Ce<sub>2</sub>O<sub>7</sub>Y<sub>2</sub> in No. 227 | r2SCAN+rVV10 | net magnetic moment μ: 0.00 μB per atom
B<sub>3</sub>HIr<sub>4</sub>(100) slab in No. 140 | DFT-PBEsol (remark: perhaps lowered by a distortion) | surface energy per unit area: 0.37 J/m²